PET-OMAD-S (machine-learned potential) predicts that Al<sub>3</sub>Ir (P6<sub>3</sub>/mmc) has an average volume per atom of 14.3 Å³/atom.

PBEsol predicts that In<sub>2</sub>O<sub>3</sub> (P-42<sub>1</sub>c) has a ΔH<sub>f</sub> of -1.47 eV atom⁻¹. In experiments on In2O3 (Ia-3), the formation enthalpy is -930.9 kJ/mol (298 K).